We ran r²SCAN+rVV10 on a free-standing rutile (P42/mnm) TiO2(110) slab with 6 cation layers (2×1 cell, bare, 1 Zr_Ti per 38 Å² cell, dopants in the middle layers) (remark: not checked against measurements) and found that its solution energy (taking up monoclinic ZrO2 and giving off rutile TiO2) is 0.704 eV per Zr and its vacuum-level step change abs(ΔE_vac(doped) − ΔE_vac(undoped)) is 0.21 eV.